{"formula": "hydroxylated α-cristobalite SiO2(101) (single silanols, 4.9 OH/nm²)", "case": "gain peak (mostly the umbrella of CH3 bonded to C) in the infrared difference spectrum (after less before, reacting groups only, field normal to the surface, 20 cm-1 line width) of the step O-MoCl4* + BEt3 → O-MoEtCl3* + BEt2Cl (earlier: MoCl5 binds at O-H and loses Cl as HCl), 1.6 nm² cell", "xc": "r2SCAN+rVV10", "remark": "such values missed their lab check in r2SCAN+rVV10; the product may have lower forms", "harmonic frequency ω [1/cm]": 1368}